an O vacancy with added H near the interface of amorphous HfO2 on amorphous In3GaZn2O8, 2.0 Å into the amorphous HfO2 from interface 1 by DFT-r2SCAN (remark: one site in one model; one charge is only metastable; the passivant doesn't stay bonded at the defect; its depth differs with its charge; the same calculation in HSE06 missed its lab check) → thermodynamic transition level ε(+3/+1) relative to the valence band maximum of amorphous In3GaZn2O8 1.84 eV